First-principles data

orthorhombic FeInGaO4 [Imma], neutral Ga monovacancy, 28-atom cell
functional: r²SCAN
mean outward shift of the defect site's first shell of neighbours: 0.239 Å
largest shift of a host atom: 0.272 Å